Computed values

compound & space group & case & theory & change in net magnetic moment per vacancy [Bohr magnetons] \\
\hline
tetragonal Li$_2$SrSiSe$_4$ & I$\bar{4}$2m, tetragonal & neutral missing Se atom & r2SCAN & 0.00 \\